crystal & system & functional & remark & local band energy relative to EF in cation plane 7, with the defect minus without [eV] & local band energy relative to EF in cation plane 8, with the defect minus without [eV] \\
\hline
Pca2_1 Hf0.5Zr0.5O2(001) ferroelectric capacitor with RuAl(110) top and bottom electrodes in short circuit & 8 cation planes thick, ordered alloy, CsCl-type RuAl strained to fit the film, abrupt single-domain model, polarization counted from cubic fluorite, polarized from bottom to top, with one O moved from the film's outermost layer into the electrode at the bottom interface, one per 79 Å², neutral cell, planes counted from the interface that the polarization points away from & r2SCAN+rVV10 & not checked against measurements & -0.02 & 0.01 \\
a shorted capacitor of polar (Pca21) Hf0.5Zr0.5O2 (001) between Ta-ended TaN(111) electrodes & 8 cation planes thick, ordered alloy, rock-salt TaN strained to fit the film, abrupt single-domain model, polarization counted from cubic fluorite, polarized from bottom to top, with one O moved from the film's outermost layer into the electrode at the top interface, one per 79 Å², neutral cell, planes counted from the interface that the polarization points away from & r2SCAN+rVV10 & not checked against measurements; an electrode reconstructed; the vacancy moved or changed its form; the defect is spread over several sites & -0.13 & -0.16 \\
short-circuited Mo(110)/Pca2_1-Hf0.5Zr0.5O2(001)/Mo(110) heterostructure & 8 cation planes thick, ordered alloy, bcc Mo strained to fit the film, abrupt single-domain model, polarization counted from cubic fluorite, polarized from bottom to top, with one O vacancy between cation planes 4 and 5 from the bottom, on a site that is fourfold in the bulk, one per 79 Å², neutral cell, planes counted from the interface that the polarization points away from & r2SCAN+rVV10 & not checked against measurements & 0.00 & 0.00 \\